Calculated properties

compound; space group; system; theory; dopant formation energy at mid-gap [eV]
indium gallium aluminum nitride InGaAl₂N₄; I4̄, no. 82; Be(Al) defect; the study of a defect (r²SCAN, against HSE06's band edges); 1.59
Mg₃B₂N₄; Ccce, no. 68; Li(Mg) defect; the study of a defect (r²SCAN, against HSE06's band edges, with one trapped carrier's self-interaction removed); 1.78
Ba9La2S12; C2/m; K on Ba's site; the study of a defect (r²SCAN+rVV10, against HSE06's band edges, with one trapped carrier's self-interaction removed); 0.27
WB₆O₁₂; R3̄, no. 148; Be(B) defect; the study of a defect (r²SCAN+rVV10, against HSE06's band edges); 1.86
BiAsO3; Pna21; Ge on As's site; the study of a defect (r²SCAN, against HSE06's band edges); 1.78